At the PBEsol ΔSCF on HSE06 geometries level, a Si atom (bonded to 1 H at 1.49 Å, 2 O at 1.63 Å and 1 Si at 2.44 Å; bonded to the added H; 0.5 Å into the amorphous SiO2 from the Si/SiO2 interface at the channel's upper face) at interstitial H (charge 0; spin moment 1 μB; 1.4 Å into the amorphous SiO2 from the Si/SiO2 interface at the channel's upper face) in a stack of HfO2/SiO2 gate stack on Si(001) (remark: atoms' shifts narrowly missed their lab check; one small model of the interface; the mean of any spin-split line; the frozen core made Si's shifts 12% too large in test molecules) shows an EB(Si 2p, with defect) − EB(Si 2p, same atom without defect) of 0.06 eV. At the HSE06 ΔSCF level, a Si atom (bonded to 3 O at 1.70 to 1.91 Å; 0.0 Å from the defect's centre; 1.4 Å into the amorphous SiO2 from the interface) at a regular Si atom (as a self-trapping site) (charge -2; 1.4 Å into the amorphous SiO2 from the interface) in a stack of layer of (001)-oriented m-HfO2 with an amorphous SiO2 underlayer (remark: atoms' shifts narrowly missed their lab check; one small model of the interface; atoms move off their sites; the frozen core made Si's shifts 12% too large in test molecules) shows a core-level shift (CLS) of Si 2p from its mean binding energy inside the pristine (defect-free) amorphous SiO2 of -2.52 eV. According to HSE06 ΔSCF, a Si atom (bonded to 4 N at 1.72 Å; 2.3 Å from the defect's centre; 1.0 Å into the amorphous Si3N4 from the interface) at interstitial H (charge 0; spin moment 1 μB; 0.3 Å into the Si from the interface) in a stack of Si3N4-on-silicon system with (001) substrate orientation (remark: atoms' shifts narrowly missed their lab check; one small model of the interface; the mean of any spin-split line; the H stays a proton, with its electrons on the stack's own atoms; the frozen core made Si's shifts 12% too large in test molecules) has an EB(Si 2p, with defect) − EB(Si 2p, same atom without defect) of 0.02 eV. According to HSE06 ΔSCF, a Si atom (bonded to 1 H at 1.47 Å and 3 O at 1.63 to 1.65 Å; 1.6 Å from the defect's centre; 2.6 Å into the amorphous SiO2 from the interface) at an O dangling bond (backed by one Si) (charge 0; spin moment 1 μB; 4.2 Å into the amorphous SiO2 from the interface) in a stack of SiO2-on-silicon system with (111) substrate orientation (remark: atoms' shifts narrowly missed their lab check; one small model of the interface; the mean of any spin-split line; atoms move off their sites; the defect has rebonded away from its first site; the frozen core made Si's shifts 12% too large in test molecules) has an EB(Si 2p, with defect) − EB(Si 2p, same atom without defect) of 1.40 eV. According to r2SCAN ΔSCF on HSE06 geometries, a Si atom (bonded to 3 O at 1.61 to 1.65 Å and 1 C at 1.82 Å; 1.3 Å from the defect's centre; 0.4 Å into the amorphous SiO2 from the interface) at a Si vacancy (charge -2; 0.7 Å into the 4H-SiC from the interface) in a stack of SiO2/4H-SiC(11-20) interface (remark: atoms' shifts narrowly missed their lab check; one small model of the interface; atoms move off their sites; not converged with the cell's size; the frozen core made Si's shifts 12% too large in test molecules; includes this model's interface dipole) has a ΔEB(Si 2p) relative to the mean EB inside the 4H-SiC without the defect of 0.48 eV. According to HSE06 ΔSCF, a Si atom (bonded to 1 H at 1.57 Å and 3 Si at 2.33 to 2.34 Å; bonded to the added H; 8.7 Å into the Si0.75Ge0.25 from the other interface) at interstitial H (charge +1; 8.1 Å into the Si0.75Ge0.25 from the interface) in a stack of SiO2 on Si0.75Ge0.25(001) biaxially strained to the Si lattice constant (remark: atoms' shifts narrowly missed their lab check; one small model of the interface; the alloy is an ordered stand-in; the frozen core made Si's shifts 12% too large in test molecules) has a shift in the silicon 2p core-electron binding energy from its mean inside the pristine Si0.75Ge0.25 of 0.94 eV. At the HSE06 ΔSCF on r2SCAN geometries level, a nearest-neighbor Ni_i–In_Si pair in silicon (charge -1, atom: Si with 3 Si at 2.32 to 2.33 Å and 1 In at 2.53 Å, 2.5 Å from the defect) (remark: such values missed their lab check; one k-point can split like atoms by about 0.3 eV; the frozen core may make Si's shifts 10 to 20% too large) shows a ΔEB(Si 2p) relative to the perfect crystal of -0.86 eV.